ErNiGe2 (space group Cmcm, no. 63) was studied in PBEsol (remark: 4f moments left out), where its magnetic moment equals 0.00 Bohr magnetons per atom.